According to r²SCAN+rVV10, a shorted capacitor of polar (Pca21) Hf0.5Zr0.5O2 (001) on Ti-ended TiN(111) and under Ir(111) (8 cation planes thick, ordered alloy, rock-salt TiN and fcc Ir strained to fit the film, abrupt single-domain model, polarization counted from cubic fluorite, polarized away from the top interface, at the interface that the polarization points away from) (remark: not checked against measurements; the top electrode is strained by up to 6.9%; the film became distorted at an interface) has an areal density of contacts from the film's Hf to the electrode's Ir of 11.4 per nm², a shortest length of contacts from the film's Hf to the electrode's Ir of 3.40 Å and a mean length of contacts from the film's Hf to the electrode's Ir of 3.50 Å.